Computed values

Compound & Symmetry & Case & Functional & Result \\
\hline
TlHfS₂Cl & P2₁/m, monoclinic & +1.5% uniaxial strain along [010] & PET-OMAD-S (machine-learned potential) & volume 25.7 Å³ per atom \\
AuBiS2 & R-3m & - & DFT-HSE06 & calculated bandgap energy 1.26 eV \\